DFT results

VMoN₂ (P4/mmm, no. 123), at 10 GPa
functional: DFT-PBEsol
⟨vF⟩: 4.581 10⁵ m/s

AgAu (Pm-3m, no. 221)
functional: DFT-PBE
remark: doubtful
⟨vF⟩: 11.33 10⁵ m/s

hcp Ir (P63/mmc), +1% biaxial strain in the (0001) plane
functional: AM05+SOC
remark: doubtful
⟨vF⟩: 4.628 10⁵ m/s

AuPdAl₂ (Fm-3m, no. 225), on the lattice of Li2PdAu
functional: LDA (VWN)
remark: doubtful
⟨vF⟩: 12.87 10⁵ m/s